- YNiCuSi₂ (#119): r2SCAN+rVV10 mean atomic volume 15.0 Å³/atom